{"compound": "orthorhombic Sr2Ru4Si3Ge", "space_group": "#38", "method": "r²SCAN", "lowest optical phonon at the zone centre (negative if imaginary) [cm⁻¹]": 116.7}
{"compound": "BN", "space_group": "F-43m", "system": "-1.5% uniaxial strain along [111], other dimensions held", "method": "PET-OMat-S+D3(BJ) (machine-learned potential)", "energy relative to the unstrained cell [meV/atom]": 4.329, "uniaxial stress, positive in tension [GPa]": -15.48}